{"compound": "α-Al₂O₃", "space_group": "No. 167", "system": "tantalum at an interstitial site (Taᵢ), charge +1, spin 1, about S6 symmetry, nucleus: Al with 6 O at 1.79 to 2.23 Å, 2.3 Å from the atom with the most spin, mean of 2 alike", "method": "HSE06", "remark": "the isotropic part lacks core polarization", "²⁷Al principal hyperfine constant Aii (smallest in magnitude) [MHz]": -26.8, "aluminum-27 A-tensor principal value ranked second by magnitude [MHz]": -27.7, "principal ²⁷Al hyperfine coupling of largest magnitude [MHz]": -27.7}
{"compound": "AlN (aluminum nitride)", "system": "ruthenium-on-aluminum substitution (Ru(Al)), charge 0, spin 1/2, about C1 symmetry, nucleus: Al with 4 N at 1.88 to 1.89 Å, 3.15 Å from the atom with the most spin", "method": "HSE06", "remark": "the isotropic part lacks core polarization", "²⁷Al principal hyperfine constant Aii (smallest in magnitude) [MHz]": 14.4, "aluminum-27 A-tensor principal value ranked second by magnitude [MHz]": 14.9, "principal ²⁷Al hyperfine coupling of largest magnitude [MHz]": 17.6}